Simulation summary

Formula; Space group; System; Method; Remark; Result; measured
tetragonal LaVO4; I41/amd; In substituting for V, 1 in 6; HSE; -; computed gap between filled and empty levels 0.000 eV; -
AgAu2Mg4Rh; R-3m; point defect Cd_{Mg} (next to 3 Ag, 4 Au, 6 Mg and 1 Rh), 1 in every 16 substituted; PET-OMAD-S (machine-learned potential); -; substitution energy 0.57 eV; -
AlGa3Hg2Se4Te4; C2; -; r²SCAN; -; volume 29.6 Å³/atom; -
Hf2PtS3Se3; -; neutral point defect Vac_{S} (site 1 of 3) in a sheet, 27 atoms per supercell, pure elements as reference; GGA-PBEsol; -; defect formation energy 1.75 eV; -
LaMgPd2Zn; I-4m2; (100) surface, 6.0-Å-thick slab; HSE; -; density of states within about 0.2 eV of the Fermi level 0.299 states/eV per atom; -
AgPdY2; P4/mmm; (110) surface, 19.8-Å-thick slab; r²SCAN; doubtful; density of states within about 0.2 eV of the Fermi level 0.671 states/eV per atom; -
pyrite-type PbO2; Pa-3; -; HSE; doubtful: it includes the strain energy of another functional's geometry; energy of formation -0.74 eV/atom; PbO2 (rutile, P42/mnm): formation enthalpy = -277 kJ/mol (298 K)
cupric oxide; P42/mmc; -; r²SCAN; -; "lattice constant a 2.894 Å; lattice constant c 5.125 Å; density 6.155 g/cm³; mean distance to the nearest neighbour 1.933 Å; mean distance from Cu to its 4 nearest neighbours 1.933 Å"; CuO (C2/c): density = 6.4 g/cm³ (293 to 298 K)
Al2PdPt8; C2/m; (001) surface, 11.9-Å-thick slab; WC; doubtful: it includes the strain energy of another functional's geometry; surface energy 2.28 J/m2; -
Ca4IrO6; R-3c; point defect In_{Ir}, 1 in every 4 substituted; optB88-vdW; -; "net spin moment of the cell 4 μB; largest spin moment on one atom 0.716 μB"; -
CoNiSb2Zr2; I-42d; (110) surface, 6.4-Å-thick slab; HSE; -; density of states within about 0.2 eV of the Fermi level 0.335 states/eV per atom; -
Co2AlGe; Fm-3m; -; HSE; -; "density of states within about 0.4 eV of the Fermi level 0.228 states/eV per atom; spin polarisation near the Fermi level 5.29 %; largest spin moment on one atom 1.008 μB"; -
Cd4SeTe6Zn3; R3m; neutral point defect Te_{Cd} (site 1 of 4), 42 atoms per supercell, pure elements as reference; HSE; doubtful: it includes the strain energy of another functional's geometry; defect formation energy 2.72 eV; -
C4Ti2VW; R3m; (11-20) surface, 7.5-Å-thick slab; SOGGA; -; density of states within about 0.2 eV of the Fermi level 0.414 states/eV per atom; -
Tl2MnSnCl6; R-3; (11-20) surface, 11.1 Å film; HSE; not the ground state; ionization energy 6.29 eV; -
ZrInSn; Cmcm; (001) surface, 10.4 Å film; GGA-PBEsol; -; surface energy 1.27 J/m2; -
AuO2Y; R-3m; (11-20) surface, 12.4-Å-thick slab; HSE; -; computed smallest direct gap 3.530 eV; -
AlGe2O7Y; C2; neutral point defect Vac_{Ge}, simulation box of 33 atoms; r²SCAN; -; "net spin moment of the cell 4 μB; largest spin moment on one atom 1.317 μB"; -
Pd5Pt2; C2/m; neutral point defect Vac_{Pd} (next to 6 Pd and 6 Pt), 28-atom cell, Pd-rich growth conditions; HSE; doubtful: it includes the strain energy of another functional's geometry; defect formation energy 1.11 eV; -
1T-NbS2; P-3m1; N substituting for S, 1 in 18; r2SCAN+D3(BJ)-ATM; -; substitution energy 0.83 eV; -
IrRbTe2; R-3m; -; GGA-PBEsol; without LO-TO splitting; top optical phonon 180 cm-1; -
PtNi6Zn2; C2/m; (100) surface, 3.8 Å film; HSE; -; net moment 0.58 μB/atom; -
PbSn2S3; P-3m1; (11-20) surface, 4.1 Å film; HSE; -; computed band gap 2.06 eV; -
O4TiV; P21/m; -; HSE; doubtful; computed widest gap near the Fermi level 2.732 eV; -
Ca2CuPd2; Immm; (100) surface, 8.5-Å-thick slab; HISS; -; work function 3.04 eV; -
CuHfMoTi; P4mm; (110) surface, 6.9-Å-thick slab; r2SCAN+SOC; -; work function 4.35 eV; -
Pt5SSe4Te5; P3m1; -; optB86b-vdW; -; density of states within about 0.4 eV of the Fermi level 0.387 states/eV per atom; -
CNNb2; P63/mmc; (11-20) surface, 7.8-Å-thick slab; HSE; -; density of states within about 0.2 eV of the Fermi level 0.402 states/eV per atom; -
Pt3Si6Ti; P3m1; (11-20) surface, 7.6-Å-thick slab; HSE; -; computed band gap 0.00 eV; -
BMg2Ni3; R-3m; point defect Au_{Ni}, 1 in every 12 substituted; r²SCAN; -; density of states within about 0.4 eV of the Fermi level 0.415 states/eV per atom; -
CuGa2Ni3Zr2; P3m1; (11-20) surface, 6.1-Å-thick slab; r²SCAN; -; surface energy 2.04 J/m2; -
Hg2ORb4; C2/m; (010) surface, 6.3-Å-thick slab; GGA-PBEsol; -; density of states within about 0.2 eV of the Fermi level 0.582 states/eV per atom; -